Simulation summary

| Crystal | Symmetry | System | Theory | Result |
|---|---|---|---|---|
| 4H-SiC | P63mc | C on Si's site next to F on C's site, 4H polytype, charge +2, spin 1/2, on the hexagonal site of Si and the quasi-cubic site of C, about Cs symmetry, nucleus: C with 1 C at 1.57 Å and 3 Si at 1.92 to 1.97 Å, 1.57 Å from the atom with the most spin | HSE06 | ¹³C isotropic hyperfine parameter a_iso -24.1 MHz; ¹³C anisotropic hyperfine parameter b (A∥ = a + 2b) -0.79 MHz; net unpaired spin inside the atomic Voronoi polyhedron 0.004 electrons; integrated s spin density inside the atomic PAW sphere -0.004 electrons; atomic p spin population ρp (PAW sphere) -0.013 electrons |
| C | Fd-3m | Si on C's site next to a vacancy of C, charge -1, spin 1/2, about C2h symmetry, nucleus: C with 4 C at 1.52 to 1.56 Å, 1.52 Å from the atom with the most spin, mean of 4 alike | PBEsol on HSE06 geometries | ¹³C isotropic hyperfine parameter a_iso -3.00 MHz; ¹³C anisotropic hyperfine parameter b (A∥ = a + 2b) 1.85 MHz; net unpaired spin inside the atomic Voronoi polyhedron 0.010 electrons |